Q: What does r2SCAN+D3(BJ) give for ScInN₂ (R3̄m)?
A: The computed lowest direct band-gap energy E_dir is 3.111 eV.

Task: estimate the HSE result for the In₂PAs(001) surface (P2₁3) (7.4 Å film) (remark: doubtful: the cells may differ in a second way, such as a distortion that only some of them made, so their differences needn't come from the stated change).
Answer: computed lowest direct band-gap energy E_dir 1.967 eV

Task: estimate the HSE06@PBE result for the MgCdTe₂(110) surface (I4̄2d) (9.1 Å film).
Answer: computed lowest direct band-gap energy E_dir 2.727 eV

Task: estimate the HSE06@PBE result for PbSi₅C₆ (P31m).
Answer: computed lowest direct band-gap energy E_dir 3.487 eV